* hydroxylated hexagonal La2O3(0001) (10.0 OH/nm²), C atom (in C3H7AlO; bonded to 3 H and C; one of 2 alike) of the adsorbed product of the step O-H* + O-AlMe(OiPr)* → (O)2Al(OiPr)* + CH4 (earlier: AlMe2(OiPr) monomer binds at O-H and loses Me as CH4), adsorbate coverage of 0.83 per nm²: r2SCAN+rVV10 (remark: one of several forms of this termination; the surface is metastable, as it has a lower form; the product may have lower forms) shortest bond length C-H 1.09 Å, longest bond length C-H 1.10 Å, bond length C-C 1.52 Å, height above the adsorbate-free surface's top heavy atom 3.0 Å
* wurtzite (B4) ZnO with a bare (10-10) surface, C atom (in C3H9Si; bonded to 3 H and Si; C-Si 1.86 Å; one of 2 alike) of reacted SiMe3Cl (split into C3H9Si (on O) and Cl (on Zn)), adsorbate coverage of 0.75 per nm²: r2SCAN+rVV10 (remark: other products may be lower) shortest bond length C-H 1.09 Å, longest bond length C-H 1.10 Å, height above the adsorbate-free surface's top heavy atom 2.5 Å
* clean Si(100)-p(2×2) with buckled dimers, C atom (bonded to 3 H and Pt; C-Pt 2.12 Å; one of 2 alike) of intact adsorbed Pt(MeCp)Me3, adsorbate coverage of 0.85 per nm²: r2SCAN+rVV10 (remark: partly dissociated, with a bond stretched by over 18%; at best metastable, as a reacted form is lower) shortest bond length C-H 1.09 Å, longest bond length C-H 1.10 Å, height above the adsorbate-free surface's top heavy atom 2.4 Å
* hydroxylated anatase TiO2(001), with 4.7 terminal OH per nm², C atom (in C11H19O2Ti; bonded to 3 H and C; 2.1 Å above the adsorbate-free surface's top heavy atom; one of 2 alike) of the adsorbed product of the step O-Ti(C5Me5)(OMe)2* + H2O → O-Ti(C5Me5)(OH)(OMe)* + MeOH (earlier: Ti(C5Me5)(OMe)3 binds at O-H and loses OMe as MeOH), coverage 0.78 per nm²: r2SCAN+rVV10 (remark: the real surface's full reconstruction is left out; the product may have lower forms) shortest bond length C-H 1.09 Å, longest bond length C-H 1.10 Å, bond length C-C 1.49 Å
* monoclinic ZrO2(-111) hydroxylated to 4.5 bridged OH groups/nm², C atom (bonded to 3 H and N; one of 3 alike) of intact adsorbed NMe3, adsorbate coverage of 0.75 per nm²: r2SCAN+rVV10 shortest bond length C-H 1.09 Å, longest bond length C-H 1.10 Å, bond length C-N 1.47 Å, height above the adsorbate-free surface's top heavy atom 1.6 Å
* β-Si3N4(0001) termination carrying 6.0 NH2 + 6.0 NH per nm², C atom (in a molecule with no bond to the surface; bonded to 2 H, N and C; C-N 1.46 Å, C-C 1.52 Å) of intact adsorbed Ta(NtBu)(NEt2)3, adsorbate coverage of 0.67 per nm²: r2SCAN+rVV10 shortest bond length C-H 1.09 Å, longest bond length C-H 1.10 Å, height above the adsorbate-free surface's top heavy atom 2.3 Å
* clean NiSi(010) surface (indexed in Pnma with b as the shortest axis), C atom (in C8H24N4Ta; bonded to 3 H and N; one of 8 alike) of reacted Ta(NMe2)5 (split into C8H24N4Ta (on Ni and Si) and C2H6N (on Ni and Si)), adsorbate coverage of 0.44 per nm²: r2SCAN+rVV10 (remark: the thin slab distorts; the surface is metastable, as it has a lower form; other products may be lower) shortest bond length C-H 1.09 Å, longest bond length C-H 1.10 Å, bond length C-N 1.46 Å, height above the adsorbate-free surface's top heavy atom 5.4 Å
* α-cristobalite SiO2(101) with 4.9 single silanols per nm², C atom (in C5H12CuNO; bonded to 3 H and N; 1.3 Å above the adsorbate-free surface's top heavy atom) of the adsorbed product of the step O-H* + Cu(dmap)2 → O-Cu(dmap)* + Hdmap (dmap = 1-dimethylamino-2-propoxo), coverage 0.61 per nm²: r2SCAN+rVV10 (remark: the product may have lower forms) shortest bond length C-H 1.09 Å, longest bond length C-H 1.10 Å, bond length C-N 1.47 Å
* bare 4H-polytype SiC(11-20), C atom (bonded to 3 H and C) of intact adsorbed acetic acid, adsorbate coverage of 0.93 per nm²: r2SCAN+rVV10 (remark: at best metastable, as a reacted form is lower) shortest bond length C-H 1.09 Å, longest bond length C-H 1.10 Å, bond length C-C 1.51 Å, height above the adsorbate-free surface's top heavy atom 2.2 Å
* pristine bixbyite-type In2O3(111), C atom (bonded to 3 H and N; C-N 1.46 Å; one of 5 alike) of intact adsorbed HfCp(NMe2)3, adsorbate coverage of 0.56 per nm²: r2SCAN+rVV10 (remark: at best metastable, as a reacted form is lower) shortest bond length C-H 1.09 Å, longest bond length C-H 1.10 Å, height above the adsorbate-free surface's top heavy atom 1.4 Å
* bare W(110) slab, C atom (in C2H6Ga; bonded to 3 H and Ga, and to W of the surface) of the adsorbed product of the step GaMe3 → GaMe2* + Me*, adsorbate coverage of 0.88 per nm²: r2SCAN+rVV10 (remark: the product may have lower forms) shortest bond length C-H 1.09 Å, longest bond length C-H 1.10 Å, bond length C-Ga 2.04 Å, bond length C-W (to the surface) 2.64 Å, height above the adsorbate-free surface's top heavy atom 2.8 Å
* bare Ta(110) slab, C atom (bonded to 3 H and Si, and to Ta of the surface) of intact adsorbed SiMe3(NHSiMe3), adsorbate coverage of 0.81 per nm²: r2SCAN+rVV10 shortest bond length C-H 1.09 Å, longest bond length C-H 1.11 Å, bond length C-Si 1.86 Å, bond length C-Ta (to the surface) 2.78 Å, height above the adsorbate-free surface's top heavy atom 2.8 Å